Simulation summary

With DD-RSH-CAM, we obtain for a substitutional Ca impurity at the Mo site (Ca_Mo) in 2H-molybdenum(IV) selenide in #194 a nearest-neighbour distance dNN of Ca (neighbour: Se), charge 0 of 2.71 Å, a Ca displacement from the ideal lattice site, charge state 0 of 0.01 Å, a nearest-neighbour distance dNN of Ca (neighbour: Se), charge -1 of 2.71 Å, a Ca displacement from the ideal lattice site, charge state -1 of 0.01 Å, a nearest-neighbour distance dNN of Ca (neighbour: Se), charge -2 of 2.70 Å and a Ca displacement from the ideal lattice site, charge state -2 of 0.03 Å.